| formula | symmetry | case | method | remark | ΔE_f [eV] |
|---|---|---|---|---|---|
| Pd | - | neutral interstitial H atom, 27-atom cell, μ_i = μ_i(pure element) | GGA-PBEsol | - | -0.30 |
| Mo6IrCu | #123 | neutral Cu vacancy, 32-atom cell, μ_i = μ_i(pure element) | r²SCAN | doubtful: it includes the strain energy of another functional's geometry | 2.59 |
| ordered Ge0.1Si0.9 | #8 | neutral Si vacancy (site 9 of 9), Si-rich limit, 30-atom supercell | GGA-PBE | doubtful: it includes the strain energy of another functional's geometry | 2.27 |
| Zn3S2Se | #156 | neutral S vacancy (site 2 of 4), 36-atom cell, μ_i = μ_i(pure element) | SevenNet-0 (machine-learned potential) | - | 3.97 |
| Ba3SrMo4O16 | #1 | neutral O vacancy (site 7 of 16), 24-atom cell, μ_i = μ_i(pure element) | r2SCAN+rVV10 | - | 5.34 |
| Cs3BrI2 | #65 | neutral Br vacancy, 24-atom cell, μ_i = μ_i(pure element) | PBE+D3(BJ) | doubtful: it includes the strain energy of another functional's geometry | 4.97 |
| ordered Mg0.5Zn0.5O | #12 | neutral O vacancy (next to 4 Mg and 2 Zn), 24-atom cell, μ_i = μ_i(pure element) | GGA-PBEsol | - | 5.57 |
| HfZrWMo3 | #160 | neutral Mo on the Hf site, 24-atom cell, μ_i = μ_i(pure element) | DFT-LDA | doubtful: it includes the strain energy of another functional's geometry | 1.90 |
| Sr2ScVO6 | #87 | neutral Sc on the Sr site, 30-atom cell, μ_i = μ_i(pure element) | GGA-PBE | - | -0.46 |
| InGaAl2O6 | R3 | neutral Ga vacancy, 40-atom cell, from the pure elements | PBEsol+D3(BJ) | doubtful: it includes the strain energy of another functional's geometry | 9.50 |
| ordered Ge1.5Si1.5N4 | #6 | neutral N vacancy (site 2 of 8), 28-atom cell, μ_i = μ_i(pure element) | r²SCAN | - | 3.71 |
| In2Al2Se3Te3 | - | neutral Te on the Se site (next to 1 Al and 2 In) in a sheet, 20-atom cell, μ_i = μ_i(pure element) | GGA-PBE | - | 0.60 |
| WNbSi4 | #12 | neutral Si on the W site, 36-atom cell, μ_i = μ_i(pure element) | GGA-PBEsol | doubtful: it includes the strain energy of another functional's geometry | 3.37 |
| ordered ZnS0.5Se0.5 | #156 | neutral Zn vacancy (site 4 of 6), 48-atom cell, μ_i = μ_i(pure element) | GGA-PBEsol | doubtful | 3.52 |
| cubic TaC | - | neutral interstitial H atom, Ta-rich limit, 32-atom supercell | MACE-MPA-0 (machine-learned potential) | - | 1.65 |
| monoclinic NaOH | - | neutral interstitial O, 24-atom cell, μ_i = μ_i(pure element) | r²SCAN | doubtful: it includes the strain energy of another functional's geometry | 1.89 |
| SnSiGe2 | R3m | neutral Sn vacancy, 28-atom cell, from the pure elements | PET-MAD-S 1.6 (machine-learned potential) | - | 2.24 |
| Zr3Si3N8 | R3 | neutral N vacancy (next to 3 Si), 28-atom cell, from the pure elements | r²SCAN | - | 5.10 |
| ordered Ge0.5Si2.5N4 | #166 | neutral N vacancy (next to 4 Si), 28-atom cell, μ_i = μ_i(pure element) | MACE-MPA-0+D3(BJ) (machine-learned potential) | - | 5.76 |
| WSeS | #12 | neutral W vacancy (site 1 of 2), 24-atom cell, μ_i = μ_i(pure element) | PBE+D3(BJ) | - | 5.19 |
| ordered SnS1.5Te0.5 | #156 | neutral Te on the Sn site (next to 6 S), 24-atom cell, μ_i = μ_i(pure element) | DFT-LDA | - | 1.50 |
| GeSi2N4 | #6 | neutral N vacancy (site 1 of 8), 28-atom cell, μ_i = μ_i(pure element) | DFT-LDA | - | 4.61 |
| InGa3Al2Sb6 | #156 | neutral Sb vacancy (site 5 of 6), 36-atom cell, μ_i = μ_i(pure element) | GGA-PBE | doubtful: it includes the strain energy of another functional's geometry | 2.69 |
| Ba2PdO3 | #71 | neutral interstitial O, 30-atom cell, μ_i = μ_i(pure element) | r²SCAN | doubtful: it includes the strain energy of another functional's geometry | -0.21 |
| PbSnSe2 | #1 | neutral Se vacancy (site 4 of 6), 24-atom cell, μ_i = μ_i(pure element) | GGA-PBEsol | - | 2.18 |
| Pt3PdGeSi3 | #6 | neutral Si vacancy (next to 2 Pd, 4 Pt and 2 Si), 32-atom cell, μ_i = μ_i(pure element) | GGA-PBEsol | - | 1.32 |
| MnS | #166 | neutral S vacancy, Mn-rich limit, 28-atom supercell | PET-OMat-S (machine-learned potential) | - | 1.61 |
| TiZrN2 | P4/mmm | neutral N vacancy (next to 4 Ti and 2 Zr), 32-atom cell, from the pure elements | PET-OMAD-S (machine-learned potential) | - | 2.75 |
| BaCu3Ga4 | #123 | neutral Cu vacancy (8-fold site), 32-atom cell, μ_i = μ_i(pure element) | GGA-PBE | - | 0.74 |
| MgPbO2 | #99 | neutral Mg vacancy (site 3 of 3), 24-atom cell, μ_i = μ_i(pure element) | vdW-DF-cx | doubtful: it includes the strain energy of another functional's geometry | 7.20 |
| Mg2GeSiN4 | #4 | neutral Mg vacancy (site 1 of 2), 32-atom cell, μ_i = μ_i(pure element) | GGA-PBEsol | - | 6.42 |
| ordered Sn0.3Ge0.6Si0.1 | #8 | neutral Sn vacancy (site 3 of 3), 30-atom cell, μ_i = μ_i(pure element) | r²SCAN | doubtful: it includes the strain energy of another functional's geometry | 2.84 |